Compound	Symmetry	Case	Method	Remark	Relative total energy (C2/c phase taken as zero) [meV/atom]
AsS	Fm-3m	-	r²SCAN+rVV10	doubtful: it includes the strain energy of another functional's geometry	404.2
KAlTe₂	Cccm, no. 66	-	PBEsol+D3	doubtful: it includes the strain energy of another functional's geometry	17.67
α-AgSbS₂	C2/c, no. 15	C2 starting geometry	DFT (LDA)	-	0.000
Mg₂Al	Cmcm, no. 63	-	LDA (VWN)	doubtful: it includes the strain energy of another functional's geometry	1.04